According to SCAN, orthorhombic Ta5Sb (tantalum antimonide) in Cmmm has an average DOS within approximately ±0.2 eV of the Fermi level of 0.663 states/eV per atom. According to r²SCAN, cubic intermetallic ScRuCuSn in F-43m has an average DOS within approximately ±0.2 eV of the Fermi level of 0.651 states/eV per atom, a mean magnitude of the group velocity on the Fermi surface of 4.481 10⁵ m/s, a Voigt–Reuss–Hill shear modulus of 41.22 GPa, an E_Hill of 113.0 GPa, a stiffness matrix element C11 of 169.8 GPa and a stiffness matrix element C12 of 132.3 GPa. According to TM, MoPd4 in I4/mmm has an average DOS within approximately ±0.2 eV of the Fermi level of 1.015 states/eV per atom. At the N12 level, Ag7Cu in R-3m (-2% biaxial strain in the (0001) plane) shows an average DOS within approximately ±0.2 eV of the Fermi level of 0.262 states/eV per atom. According to HSE12, Sc3GeN in Pm-3m (at 12 GPa) has an average DOS within approximately ±0.2 eV of the Fermi level of 0.383 states/eV per atom. At the SCAN level, orthorhombic Ti3Pd2PtGe2Si in Amm2 shows an average DOS within approximately ±0.2 eV of the Fermi level of 0.495 states/eV per atom. At the BEEF-vdW level, WRu8 in I4/mmm shows an average DOS within approximately ±0.2 eV of the Fermi level of 1.206 states/eV per atom. At the OFR2 level, orthorhombic intermetallic Ag3CuAl2 in Amm2 shows an average DOS within approximately ±0.2 eV of the Fermi level of 0.258 states/eV per atom. According to WC, Ti2VMo2 in R-3m (at 6 GPa) has an average DOS within approximately ±0.2 eV of the Fermi level of 1.255 states/eV per atom. According to r²SCAN, rhombohedral SrMoF6 (strontium molybdenum fluoride) in R-3m has an average DOS within approximately ±0.2 eV of the Fermi level of 0.739 states/eV per atom, a DOS spin polarization near E_F of 100 % and a maximum spin magnetic moment on a single atom of 1.736 Bohr magnetons. According to LAK, tetragonal intermetallic AgInSn in P4mm (under 4 GPa) has an average DOS within approximately ±0.2 eV of the Fermi level of 0.352 states/eV per atom. According to r²SCAN, tetragonal Cs2AgGeBr5Cl in I4mm has an average DOS within approximately ±0.2 eV of the Fermi level of 0.132 states/eV per atom, a Voigt–Reuss–Hill shear modulus of 13.42 GPa, an E_Hill of 34.85 GPa, a stiffness matrix element C11 of 45.49 GPa, a stiffness matrix element C12 of 21.88 GPa and a stiffness matrix element C13 of 19.84 GPa. According to BLYP, η2-AlCu has an average DOS within approximately ±0.2 eV of the Fermi level of 0.222 states/eV per atom. At the r²SCAN level, orthorhombic Pb3C (lead carbide) in Cmme shows an average DOS within approximately ±0.2 eV of the Fermi level of 0.400 states/eV per atom. At the PBEsol level, tetragonal intermetallic FeSnAl in I4mm (constrained to the FeGaAl lattice) shows an average DOS within approximately ±0.2 eV of the Fermi level of 0.476 states/eV per atom, a mean magnitude of the group velocity on the Fermi surface of 2.902 10⁵ m/s, a DOS spin polarization near E_F of -22.24 % and a maximum spin magnetic moment on a single atom of 0.822 Bohr magnetons. According to PBEsol, hexagonal Sc3CoGa3Ge2 (scandium cobalt gallium germanide) in P-62m (-1.5% uniaxial strain parallel to [1-100]) has an average DOS within approximately ±0.2 eV of the Fermi level of 0.304 states/eV per atom, a strain energy of 1.920 meV atom⁻¹ and a σ_uniaxial (tensile > 0) of -2.543 GPa. According to LDA, CdCu in P4/mmm has an average DOS within approximately ±0.2 eV of the Fermi level of 0.253 states/eV per atom and a mean magnitude of the group velocity on the Fermi surface of 13.87 10⁵ m/s. According to HSE06, Ba2Zn2GeSn in P-6m2 (+1.5% uniaxial strain along [0001]) has an average DOS within approximately ±0.2 eV of the Fermi level of 0.185 states/eV per atom. According to HISS, orthorhombic Ni3Sb2 (nickel antimonide) in Ibam (+1% (001) biaxial strain) has an average DOS within approximately ±0.2 eV of the Fermi level of 0.296 states/eV per atom, a strain energy of 2.020 meV atom⁻¹ and an average in-plane stress (tensile positive) of 2.123 GPa. According to SCAN, cubic CaInF6 (calcium indium fluoride) in Fm-3m (remark: doubtful: the average over energy may be far from the value at the Fermi level itself, and can even change the other way) has an average DOS within approximately ±0.2 eV of the Fermi level of 1.749 states/eV per atom. At the r²SCAN level, tetragonal intermetallic PbGa2 in I4/mmm shows an average DOS within approximately ±0.2 eV of the Fermi level of 0.453 states/eV per atom, a Voigt–Reuss–Hill shear modulus of 4.46 GPa, an E_Hill of 12.97 GPa, a stiffness matrix element C11 of 51.41 GPa, a stiffness matrix element C12 of 46.19 GPa and a stiffness matrix element C13 of 44.55 GPa. According to LDA+SOC, VFe in P4/nmm has an average DOS within approximately ±0.2 eV of the Fermi level of 0.723 states/eV per atom, a maximum spin magnetic moment on a single atom of 1.776 Bohr magnetons and a largest absolute orbital contribution to an atom's magnetic moment of 0.040 Bohr magnetons. Experiment gives VFe (Pm-3m) an ordered moment of 0.9 μB (for Fe, ordered alloy, sublattice average, slight atomic disorder, neutron diffraction). At the SCAN+rVV10 level, cubic Cs2RuI6 (cesium ruthenium iodide) in Fm-3m shows an average DOS within approximately ±0.2 eV of the Fermi level of 0.709 states/eV per atom, a DOS spin polarization near E_F of -99.70 % and a maximum spin magnetic moment on a single atom of 1.458 Bohr magnetons. At the BEEF-vdW level, NbCdI4 in C2/m shows an average DOS within approximately ±0.2 eV of the Fermi level of 0.778 states/eV per atom.